HfSnO4 in Cmmm / G0W0 with spin-orbit coupling / calculated band gap: 4.66 eV
CuTcO4 in I41/a / r²SCAN / magnetic moment: 0.00 μB/atom
Ca6MnN5 in #193 / r²SCAN / volume: 16.9 Å³/atom
MgBe7Ge8N16 in P1 / r2SCANh / calculated band gap: 4.86 eV
InTa8B2Te8 in #8 / r²SCAN / bulk modulus: 26 GPa
Nb2CoOsSn2(103) slab in #122, spin-paired calculation / GGA-PBEsol / surface energy: 2.15 J/m2
Hf4Ag2AlN2(0001) slab in #194 / r²SCAN (remark: on (0001), O next to Ag, H to Ag and Hf) / energy of H2O's fragments side by side in r2SCAN: 0.10 eV
Ru2TiGe in Fm-3m / r²SCAN / magnetic moment: 0.00 μB/atom
Mn2SiN3 in #36 / r²SCAN / formation energy: -0.81 eV/atom
Si3AsH6 in #147 / r²SCAN / electronic permittivity by r2SCAN: 2.55
TiO(100) slab in #221 / r²SCAN / surface energy: 1.40 J/m2
MgNiCuSn(110) slab in #216 / RPBE / adsorption energy of H by RPBE: -0.31 eV
La4Ni2O9 in #134 / r2SCAN+U / volume: 12.8 Å³/atom
PrYPt in #62 / GGA-PBEsol / bulk modulus: 72 GPa
Cu3In3Pb2Sn in #156 / r²SCAN / volume: 22.4 Å³/atom
La3Bi5O8I4Cl4 in #25 / r2SCAN+rVV10 / formation energy: -2.08 eV/atom
Hg2Cd2TeSe3 in #115 / r2SCAN+rVV10 / volume: 30.2 Å³/atom
Pt4In in #83 / r²SCAN / formation energy: -0.33 eV/atom
LuPuO4 in #166 / r²SCAN / shear modulus: 90 GPa / Young's modulus: 235 GPa
MgCdZn2S4 in #25 / derived from a search for surface states (r2SCAN) (remark: may differ on a face or cut of like energy) / share of the crystal's semilocal gap that the face keeps: 90 %
Sm3Ni4Si4I in #119 / r2SCAN, with faces that a learned potential relaxed and DFT didn't / formation energy of a 5 nm particle, from slabs that a learned potential relaxed and DFT didn't: -0.736 eV per atom
Cu2SO4(100) slab in #88 / r2SCAN+U+rVV10 (remark: may be polar) / surface energy: 0.81 J/m2
Cu3Zn2SbO6 in #12 / r²SCAN (remark: no self-trapped carrier was found) / electron self-trapping energy: 0.00 eV
Ta5Ni6Sn6 in #8 / r²SCAN / density: 10.50 g/cm³ / energy above competing phases: 11 meV/atom / cohesive energy: 5.36 eV/atom / states at Fermi level: 0.29 per eV per atom
TlGaF4 in I4/mcm, (001) surface, another cut / r²SCAN (remark: may be polar) / surface energy: 1.82 J/m2
Na5Fe6O12(001) slab in #2 / r2SCAN+U+rVV10 / ionization potential: 3.04 eV
Ni3Nb7O20(111) slab in #65 / r²SCAN (remark: perhaps lowered by a distortion) / surface energy: 1.06 J/m2
Cs2ThO3 in #12 / r2SCAN+rVV10 / calculated band gap: 3.40 eV
NaSn6Ge24MoTe32(010) slab in #8 / r2SCAN+rVV10 (remark: perhaps lowered by a distortion) / surface energy: 0.45 J/m2
LiCu2PS4 in #31, Ni_Cu defect / the study of a defect (r2SCAN, against HSE06's band edges) / defect's formation energy in mid-gap, under the growth that favours it: 0.66 eV
HgBe7Te8 in #5, H_i defect / r2SCAN+rVV10, against HSE06's band edges / defect's deepest level, from the nearer band edge: 0.79 eV / defect's donor level, below the conduction-band bottom: 1.72 eV / defect's acceptor level, above the valence-band top: 0.79 eV / formation energy of interstitial H⁺ at the valence-band top: 1.36 eV
LiCd2InTe4 in #82 / HSE06+D3 / magnetic moment: 0.00 μB/atom